{"compound": "In-Ga-Zn oxide (amorphous, 2:3:1 metal atomic ratio)", "system": "Ga atom (bonded to 4 O; 3.19 Å from the defect) at interstitial H (charge -1; as H on metal; nearest metals Zn at 1.6 Å, Ga at 1.7 Å, Ga at 3.2 Å, Ga at 3.5 Å and Zn at 3.6 Å)", "method": "LAK on r2SCAN geometries", "remark": "such values missed their lab check; a learned potential made the glass; usually not the lowest form at this charge; the sign means little, as η is near 1", "quadrupole coupling C_Q of ⁷¹Ga [MHz]": -25.8}
{"compound": "a 5-atom Ni cluster on bare rutile TiO2(110)", "system": "lowest form found, unreacted with the surface", "method": "rev-vdW-DF2", "remark": "the same calculation in r2SCAN+rVV10 missed its lab check; the program warned about an electronic state; depends on the slab's thickness", "binding energy per atom against isolated adatoms (positive if bound) [eV]": 0.65, "energy to detach one atom as an isolated adatom [eV]": 1.27, "energy per atom relative to the bulk metal [eV]": 1.47, "binding energy per atom against free atoms (positive if bound) [eV]": 3.40, "energy to split into adsorbed clusters of 3 and 2 atoms [eV]": 1.87}
{"compound": "N substituting for O, with H added, near the a-SiO2/a-InGaZnO4 interface", "system": "z = 1.1 Å into amorphous InGaZnO4, with z = 0 at interface 2", "method": "hybrid DFT (HSE06)", "remark": "one site in one model; the passivant doesn't stay bonded at the defect; its depth differs with its charge; this method missed its lab check", "isotropic N-14 hyperfine coupling of the atom with the most spin (charge state +5) [MHz]": 53.9}
{"compound": "SiO2(101) (α-cristobalite, 4.9 single silanols/nm²)", "system": "reaction O-SiH2(NHtBu)* + HCOOH → O-SiH2(O2CH)* + tBuNH2 (co-reactant's ligand exchange; following O-H* + SiH2(NHtBu)2 → O-SiH2(NHtBu)* + tBuNH2; the grafted Si is bonded to one O of the surface), 1.63 nm² surface cell", "method": "r2SCAN+rVV10", "remark": "the saddle covers only a later part of the step", "zero-point correction to the activation barrier (from the adsorbed state) [eV]": 0.03, "zero-point correction to the transition-state energy (relative to the separated reactants) [eV]": 0.08}
{"compound": "pentatitanium trisilicide", "space_group": "P6_3/mcm", "system": "vacancy-assisted Os migration, substitutional on the Ti site, paired with a Ti vacancy, chemical potentials limited by the elemental phases or spontaneous vacancy formation, competing compounds neglected", "method": "PBEsol on r2SCAN geometries", "remark": "the same calculation in r2SCAN missed its lab check; diffusion in real samples may be far faster", "activation energy of diffusion with equilibrium vacancies (Ti-rich) [eV]": 6.12, "activation energy of diffusion with equilibrium vacancies (Si-rich) [eV]": 4.77}
{"compound": "amorphous Y2Si2O7", "system": "one N2 molecule, at one cell's bottleneck, in a ring of 2 Y, 3 Si and 5 O atoms, centred 1.74 Å from the nearest atom of the undisturbed glass, closest contact N to O 2.35 Å", "method": "transition-state theory on r2SCAN+rVV10", "remark": "not checked against measurements; a learned potential made the glass; bonds of the glass change; a lower path may be missing; uncertain by an order of magnitude or more; a real film may be far more permeable", "log10 of the permeability in mol/(m s Pa) (that cell's, dilute gas, 25 °C)": -80.2, "log10 of the permeability in mol/(m s Pa) (that cell's, dilute gas, 200 °C)": -56.3, "log10 of the permeability in mol/(m s Pa) (that cell's, dilute gas, 400 °C)": -44.2, "log10 of the permeability in mol/(m s Pa) (that cell's, dilute gas, 900 °C)": -31.8}
{"compound": "gaseous GeMeCl", "system": "name: chloro(methyl)germanium", "method": "binary-encounter-Bethe (BEB) theory on G0W0 levels//ωB97X-D3(BJ)", "remark": "not checked against measurements", "total electron-impact ionization cross section at 70 eV [Å²]": 10.7, "total electron-impact ionization cross section at 100 eV [Å²]": 9.99, "total electron-impact ionization cross section at 200 eV [Å²]": 7.50, "total electron-impact ionization cross section at 500 eV [Å²]": 4.21, "total electron-impact ionization cross section at 1000 eV [Å²]": 2.50}
{"compound": "H interstitial at the SiO2/Si0.75Ge0.25(110) interface (Si0.75Ge0.25 strained to Si)", "system": "9.4 Å from interface 2 on the Si0.75Ge0.25 side, q = +1: bonded to 1 Ge and 1 Si, q = -1: bonded to 1 Si", "method": "hybrid DFT (HSE06)", "remark": "one site in one model; a metastable level; includes a wider rearrangement of the stack; its depth differs with its charge; this method missed its lab check", "transition level above valence band of Si0.75Ge0.25 (0/-1) [eV]": 0.31, "transition level below conduction band of Si0.75Ge0.25 (0/-1) [eV]": 0.59, "transition level above valence band of amorphous SiO2 (0/-1) [eV]": 4.16, "transition level below conduction band of amorphous SiO2 (0/-1) [eV]": 3.32}
{"compound": "PtAl2", "space_group": "Fm-3m", "system": "fluorite-type structure, under a constant hydrostatic pressure of 8 GPa, in tension along [100], other stresses relaxed, stress and strain counted from the hydrostatic state", "method": "DFT (r2SCAN)", "remark": "not checked against measurements; in r2SCAN an instability sets in before the peak", "ideal tensile strength (first peak of the true stress) [GPa]": 47.0, "engineering tensile strain at the peak stress [%]": 57.5}
{"compound": "zinc-blende GaSb", "space_group": "F-43m", "system": "Nb on Ga's site", "method": "DD-RSH-CAM", "highest stable charge [e]": 0.00, "lowest stable charge [e]": -1}
{"compound": "a-In-Ga-O (cation ratio In:Ga = 2:1)", "system": "O atom (of a hydroxyl; neighbours In at 2.11 Å (which has 5 O), Ga at 2.18 Å (5 O), In at 2.29 Å (5 O); H at 0.978 Å; 0.98 Å from the defect) at interstitial H (charge -1; as a hydroxyl; nearest metals Ga at 2.5 Å, In at 2.6 Å, In at 2.7 Å, Ga at 2.8 Å and In at 3.5 Å)", "method": "HSE06 on r2SCAN geometries", "remark": "such values missed their lab check; a learned potential made the glass; it may ionize in a larger cell; metals trap two of the electrons, and in HSE06 such forms are almost never as stable as charge +1", "quadrupole coupling C_Q of ¹⁷O [MHz]": -5.96, "field-gradient asymmetry η": 0.75}
{"compound": "a-In-Ga-O (cation ratio In:Ga = 3:1)", "system": "In atom (bonded to 5 O; 4.00 Å from the defect) at an O vacancy holding two H (charge +2; as one H on metal and a hydroxyl; the missing O was bonded to 3 In and 1 Ga; nearest metals In at 2.1 Å, Ga at 2.2 Å, In at 2.2 Å, In at 2.5 Å and In at 3.4 Å)", "method": "DFT (r2SCAN)", "remark": "not checked against measurements; a learned potential made the glass; without the cell's charged background, about 0.2 eV higher per unit of positive charge; with the core hole its sign may differ", "initial-state In 1s binding-energy shift (relative to its element's mean in the defect-free film) [eV]": 0.32, "initial-state In 1s binding-energy shift (relative to the same atom without the defect) [eV]": 0.14}
{"compound": "wurtzite gallium nitride", "system": "S substitutional on N next to a missing N atom (S(N)–v(N)), minimum-energy configuration at every charge state", "method": "hybrid DFT (HSE06)", "remark": "the pair may not be bound; not checked against measurements", "relaxation volume (charge +2, Fermi level at the valence band top) [Å³]": 12.7, "relaxation volume (charge +2, Fermi level at the conduction band bottom) [Å³]": 24.9, "slope of the formation energy with tensile biaxial strain in the (001) plane (charge +2, Fermi level at the valence band top) [meV/%]": -257, "slope of the formation energy with tensile strain under uniaxial stress along [100] (charge +2, Fermi level at the valence band top, minimum over orientations) [meV/%]": -111, "slope of the formation energy with tensile strain under uniaxial stress along [100] (charge +2, Fermi level at the valence band top, maximum over orientations) [meV/%]": -67}
{"compound": "interstitial H in amorphous In-Sn-Zn oxide (In:Sn:Zn = 4:1:1)", "system": "150-atom sample no. 1", "method": "HSE06 + transition-state theory with r2SCAN prefactors", "remark": "a learned potential made the glass; the activation energy is too high, to judge by measurements on In-Ga-Zn oxides", "activation energy of the defect's diffusivity (charge +1, 100 to 400 °C) [eV]": 1.10, "log10 of the diffusivity's Arrhenius prefactor in cm²/s (charge +1, 100 to 400 °C)": -1.2}
{"compound": "In-Ga-Zn oxide (amorphous, 1:3:2 metal atomic ratio)", "system": "O atom (bonded to 2 Ga and 1 Zn at 1.80 to 2.00 Å), defect-free quenched configuration #6", "method": "LAK on r2SCAN geometries", "remark": "such values missed their lab check; a learned potential made the glass; the sign means little, as η is near 1", "quadrupole coupling C_Q of ¹⁷O [MHz]": 5.15}
{"compound": "Rh atom inserted into amorphous Hf2Si2O5N2", "system": "charge q = +1, EF − E_VBM = Eg/2, mean of the per-cell minimum-energy sites", "method": "DFT (r2SCAN)", "remark": "not checked against measurements; a learned potential made the glass", "solution energy (against bulk Rh) [eV]": 2.05, "solution energy (against a free Rh atom) [eV]": -3.36}
{"compound": "silicon nitride wet-etch step in which aqueous HF with acetic acid breaks the Si-N bond of the model cluster SiF3-N(SiH3)2", "system": "3 extra explicit H2O, [preassociated etchant] = 1 M, associative mechanism", "method": "ωB97M-V/C-PCM//B3LYP-D4", "remark": "this method missed its lab check; another of the molecules may react from a side branch more easily; ωB97M-V's Si-N barriers are far below those from measured etch rates", "Gibbs energy barrier at 25 °C (largest rise from the reactants or any minimum reached first) [kJ/mol]": 40.1}
{"compound": "amorphous InGaZnO4 cooled from the melt at 3 K/ps", "system": "O atom (neighbours Ga at 1.90 Å (which has 4 O), Zn at 1.96 Å (4 O), Ga at 1.97 Å (4 O), Zn at 2.12 Å (5 O); 3.67 Å from the defect) at interstitial H (charge -1; as H on metal; nearest metals Zn at 1.6 Å, Ga at 1.7 Å, Zn at 3.0 Å, Ga at 3.2 Å and In at 3.3 Å)", "method": "r2SCAN ΔSCF", "remark": "not checked against measurements; a learned potential made the glass; usually not the lowest form at this charge; without the cell's charged background, about 0.2 eV higher per unit of positive charge", "core-level O 1s binding-energy shift (relative to its element's mean in the defect-free film) [eV]": 0.19}
{"compound": "cubic indium(III) oxide", "system": "Mo substitutional on In next to interstitial O (Mo(In)–O(i)), charge 0, spin 1/2, on the In site with 6 O at a mean 2.19 Å, about C1 symmetry, nucleus: O with 1 Mo at 1.80 Å and 2 In at 2.21 to 2.30 Å, part of the defect, 1.8 Å from the atom with the most spin", "method": "hybrid DFT (HSE06)", "principal ¹⁷O hyperfine value (smallest in size) [MHz]": 3.23, "principal ¹⁷O hyperfine value (middle in size) [MHz]": -5.11, "principal ¹⁷O hyperfine value (largest in size) [MHz]": 14.4, "core-polarization part of the isotropic ¹⁷O hyperfine coupling [MHz]": -5.05}
{"compound": "(001)-oriented polar orthorhombic Hf0.5Zr0.5O2 (space group Pca2_1) between short-circuited oxygen-terminated IrO2(100) electrodes", "system": "8 cation planes thick, ordered alloy, rutile IrO2 strained to fit the film, abrupt single-domain model, polarization counted from cubic fluorite, with 1/2 N added for each outermost cation at its top interface, polarized toward the top interface", "method": "RPBE on r2SCAN+rVV10 geometries", "remark": "the same calculation in HSE06 missed its lab check", "electron barrier (interface that the polarization points away from) [eV]": 3.15, "electron barrier (interface that the polarization points toward) [eV]": 2.42, "hole barrier (interface that the polarization points away from) [eV]": 0.96, "hole barrier (interface that the polarization points toward) [eV]": 1.69}
{"compound": "Ta5N6", "space_group": "P6_3/mcm", "system": "W interstitial (W(i))", "method": "optB86b-vdW on r2SCAN geometries", "remark": "not checked against measurements", "solution energy (against bulk W) [eV]": 3.24}
{"compound": "Sc-doped GaAs (F-43m, 6.25% of Ga sites substituted, 1.4×10²¹ cm⁻³)", "system": "neutral dopants in a periodic supercell, undoped r2SCAN lattice parameters, without SOC", "method": "LAK on r2SCAN geometries", "remark": "not checked against measurements", "dopant scattering potential for electrons (rms matrix element times cell volume, between states 1.11 Å⁻¹ apart and 0.41 eV from the band edge) [eV Å³]": 70}
{"compound": "bare silicon (001) surface with a 2×1 reconstruction", "system": "band of the Si-H stretch of SiH bonded to three Si (one mode per cell) at the reacting site after the step SiH3Cl(g) → SiH2Cl* + H* (at neighbouring atoms of two dimers in one row (bare Si and bare Ge)), 2.4 nm² supercell", "method": "rev-vdW-DF2", "remark": "not checked against measurements; the product may have lower forms", "infrared intensity (per cell, field normal to the surface) [km/mol]": 11}
{"compound": "CH2 adsorbed on Ru(0001) precovered with 1.3 PhEt per nm²", "system": "1.59 nm² cell, PhEt: ethylbenzene", "method": "r2SCAN+rVV10//rev-vdW-DF2", "remark": "the same calculation in rev-vdW-DF2 missed its lab check on clean surfaces; the clean surface's cell may differ in width", "change in adsorption energy from the clean surface (positive if weaker) [eV]": 0.05}
{"compound": "cleavage of the Si–Cl bond in Si(SiH3)3–Cl (a cluster model of halogen-etched silicon) by HF in aqueous solution", "system": "no further explicit waters, etchant at 1 mol/L, direct path with no adduct", "method": "ωB97M-V/C-PCM//B3LYP-D4", "remark": "this method missed its lab check", "Gibbs energy of the reactant complex relative to the separated reactants (25 °C) [kJ/mol]": 20.7, "Gibbs energy of the transition state relative to the separated reactants (Si-F forms, Si-Cl breaks and H transfer, 25 °C) [kJ/mol]": 151.8, "Gibbs energy of the product complex relative to the separated reactants (25 °C) [kJ/mol]": 9.5}
{"compound": "first intermediate in the aqueous cleavage of the Si-N bond of Si(NHSiH3)F2-NHSiH3 (a cluster model of silicon nitride) by HF2⁻ with NH4⁺", "system": "3 further explicit waters, etchant at 1 mol/L, its parts already together, associative path; at this point: adduct", "method": "ωB97M-V/SMD//B3LYP-D4", "Si-N Wiberg bond order (bond to the leaving group)": 0.72, "intrinsic atomic orbital charge on the central Si [e]": 1.90, "intrinsic atomic orbital charge on the leaving N [e]": -1.19}
{"compound": "In-Ga-Zn oxide (amorphous, 3:2:1 metal atomic ratio)", "system": "O atom (neighbours In at 2.02 Å (which has 5 O), In at 2.13 Å (6 O), In at 2.16 Å (5 O), In at 2.51 Å (5 O); 2.73 Å from the defect) at an O vacancy holding one H (charge +1; as H on metal; the missing O was bonded to 2 In, 1 Ga and 1 Zn; nearest metals Ga at 1.8 Å, Zn at 2.1 Å, In at 2.2 Å, In at 2.5 Å and In at 3.4 Å)", "method": "r2SCAN ΔSCF", "remark": "not checked against measurements; a learned potential made the glass; without the cell's charged background, about 0.2 eV higher per unit of positive charge", "core-level O 1s binding-energy shift (relative to its element's mean in the defect-free film) [eV]": 0.43}
{"compound": "isolated Co adatom on Al(111) whose top layer contains Cu at a fraction of 1/4", "method": "transition-state theory on r2SCAN+rVV10", "remark": "not checked against measurements; a lower site may have been missed; the adatom is metastable, as it's lower once it enters or rearranges the surface; functionals disagree on its spin; the added element's arrangement is assumed; the prefactor is assumed, and may be tenfold off", "rate per path of exchange with a surface atom (25 °C) [s⁻¹]": 2.7e+11}
{"compound": "a-In-Ga-O (cation ratio In:Ga = 1:1)", "system": "Ga atom (with a share of the trapped electrons; neighbours O at 1.86, 1.87 and 1.91 Å; nearest metal In at 2.60 Å; 4.75 Å from the defect) at interstitial H (charge -1; as a hydroxyl; nearest metals In at 2.4 Å, Ga at 2.6 Å, In at 2.8 Å, Ga at 3.1 Å and Ga at 3.3 Å)", "method": "LAK ΔSCF on r2SCAN geometries", "remark": "not checked against measurements; a learned potential made the glass; metals trap two of the electrons, and in HSE06 such forms are almost never as stable as charge +1; without the cell's charged background, about 0.2 eV higher per unit of positive charge", "core-level Ga 2p binding-energy shift (relative to its element's mean in the defect-free film) [eV]": -0.47}
{"compound": "GeO2 glass", "system": "reaction Ge-O + NH3 → Ge-NH2 + H-O of one molecule with one Ge-O bond, at one typical 1.76 Å bond, attacked Ge bonded to O at 1.76, 1.76, 1.76 and 1.77 Å, leaving O bonded to 2 Ge at 126° to the bond", "method": "r2SCAN+rVV10", "remark": "this method missed its lab check on reaction energies; a learned potential made the glass; other bonds change too; includes a lasting rearrangement of the glass", "reaction energy (from the free gas and the empty glass, negative if favourable) [eV]": -0.16}
{"compound": "Ge(111), with one F on each top Ge atom", "system": "etch step (*Ge)GeF3 + Br2(g) → *GeBr + GeBrF3(g) (Br2 breaking the last Ge-Ge back bond; once the site has reacted with 2 F2), 1.25 nm² cell", "method": "rev-vdW-DF2//r2SCAN+rVV10", "remark": "not checked against measurements; an adsorbed atom starts beneath the surface", "adsorption energy before reaction (negative if bound) [eV]": -0.24, "reaction energy (from the separated reactants to the separated products) [eV]": -1.61}
{"compound": "LaCl3(10-10) facet", "system": "ligand transfer Cl* + H(Me2amd) → Me2amd* + HCl (Me2amd = N,N'-dimethylacetamidinate), which hands Me2amd to a top La atom (originally bonded to 8 Cl), surface unit cell of 1.96 nm²", "method": "HSE06-D3(BJ)//r2SCAN+rVV10", "remark": "not checked against measurements", "adsorption energy before reaction (negative if bound) [eV]": -1.51, "reaction energy (from the separated reactants to the separated products) [eV]": 0.52, "reaction energy (from the separated reactants to the adsorbed products, before desorption) [eV]": 0.28, "desorption energy of the gaseous product [eV]": 0.24}